compound; symmetry; case; functional; DOS near E_F (about ±0.4 eV) [states/eV per atom]
Si4GeC3; P-43m, no. 215; substitutional N impurity at the C site (N_{C}), site fraction 1/12; DFT (PBEsol); 0.070